crystal & space group & system & method & remark & substitution energy [eV] \\
\hline
FeSO4F & C2/c & Mn substituting for Fe, 1 in 4 & DFT (r2SCAN) & not the ground state & -0.9 \\
In$_{6}$Ir & P4/mmm, tetragonal & substitutional nickel impurity at the iridium site, sublattice concentration 1/4 & DFT (PBEsol) & - & 0.1 \\
Ag$_{4}$YMg$_{6}$ & P$\bar{6}$m2, hexagonal & substitutional gold impurity at the magnesium site (4-fold site), sublattice concentration 1/18 & GAM & doubtful: it includes the strain energy of another functional's geometry & -0.3 \\
TaTi$_{4}$N$_{4}$ & I4/m, tetragonal & substitutional tungsten impurity at the titanium site, sublattice concentration 1/16 & hybrid DFT (HSE06) & - & 2.9 \\
In$_{2}$AsSb & P4/nmm, tetragonal & substitutional sulfur impurity at the arsenic site, sublattice concentration 1/8 & DFT (PBEsol) & - & -0.4 \\
AlInCu$_{2}$S$_{3}$Se & P1, triclinic & substitutional manganese impurity at the copper site (site 1 of 2), sublattice concentration 1/8 & DFT (r2SCAN) & - & 0.3 \\
Al$_{6}$Ga$_{2}$Sr & P4/mmm, tetragonal & substitutional nickel impurity at the aluminum site (site 2 of 3), sublattice concentration 1/24 & DFT (PBEsol) & doubtful & -0.6 \\
ScSe$_{2}$ & - & substitutional titanium impurity at the scandium site in a sheet, sublattice concentration 1/12 & DFT (r2SCAN) & - & 1.6 \\
Pb$_{5}$S$_{3}$Se$_{2}$ & C2/m, monoclinic & substitutional bromine impurity at the sulfur site (site 1 of 2), sublattice concentration 1/9 & DFT (PBEsol) & - & -0.1 \\
Cu$_{4}$Sr$_{3}$As$_{4}$ & P$\bar{3}$m1, trigonal & substitutional lanthanum impurity at the strontium site (site 2 of 2), sublattice concentration 1/9 & DFT-LDA & doubtful: it includes the strain energy of another functional's geometry & -0.7 \\
SrCaInN & Cmcm & Ba substituting for Ca, 1 in 8 & DFT (r2SCAN) & - & 1.0 \\
ScFrSe$_{2}$ & P6$_{3}$/mmc, hexagonal & substitutional cesium impurity at the francium site, sublattice concentration 1/8 & r²SCAN+rVV10 & - & -0.2 \\